DFT results

Task: estimate the DFT-PBEsol result for Co3Pd (Pmmn, #59).
Answer: longitudinal speed of sound in a polycrystal 5.953 km/s, transverse speed of sound in a polycrystal 3.140 km/s and elastic Debye temperature 462.2 K

Task: estimate the r2SCAN+rVV10 result for Pt3S2Se2Te2 (P3m1) (+3% uniaxial strain along [11-20], other dimensions held).
Answer: mean distance to the nearest neighbour 2.528 Å, shortest distance from Te to its first shell of neighbours 2.614 Å and longest distance from Te to its first shell of neighbours 2.645 Å

Q: What does hybrid DFT (HSE06) give for Au5Ni4Pd (Cmmm, #65) (remark: doubtful)?
A: The volume is 15.2 Å³ per atom.

Task: estimate the DFT (r2SCAN) result for GaGeTe3 (P-31m, #162) (remark: doubtful: it includes the strain energy of another functional's geometry).
Answer: energy of formation -0.16 eV per atom

Q: What does DFT (LDA) give for Mn3Sn (P63/mmc, #194)?
A: The net moment is 1.08 μB per atom.

Task: estimate the r2SCAN+D3(BJ) result for PtS6Ti2 (P-3m1, #164) (on the lattice of Hf2PtS6) (remark: doubtful: a control may not isolate what it is meant to, or may not be quite as described).
Answer: shear modulus (Hill average) 23.80 GPa, Young's modulus (Hill average) 54.74 GPa, elastic constant C11 129.7 GPa, elastic constant C12 22.06 GPa, elastic constant C13 3.28 GPa and elastic constant C33 17.29 GPa

Task: estimate the TM result for O4SiZn2 (I4/mmm, #139).
Answer: calculated smallest direct gap 2.455 eV
When O4SiZn2 (willemite, R-3) is measured, the band gap is 5.4 eV.

Q: What does rSCAN give for MoMn3Te4 (P-43m) (remark: doubtful)?
A: The density of states within about 0.2 eV of the Fermi level is 0.677 states/eV per atom, the spin polarisation near the Fermi level is -99.99 % and the largest spin moment on one atom is 4.124 μB.

Task: estimate the MACE-MPA-0 (machine-learned potential) result for GeO4Sr2 (I4/mmm, #139).
Answer: energy of formation -2.58 eV per atom

Q: What does r2SCANh give for Ac2I2Si (P-3m1, #164) (-2% biaxial strain in the (0001) plane)?
A: The calculated band gap is 0.77 eV.

Task: estimate the PET-OMat-S (machine-learned potential) result for Al2CoCuPt2Ti2 (P-4m2, #115) (+3% shear strain between [001] and [100]) (remark: not the ground state).
Answer: energy relative to the unstrained cell 3.310 meV/atom and shear stress 2.486 GPa

Task: estimate the MACE-MPA-0+D3(BJ) (machine-learned potential) result for AgAuGa2O4 (C2, #5).
Answer: volume 16.1 Å³ per atom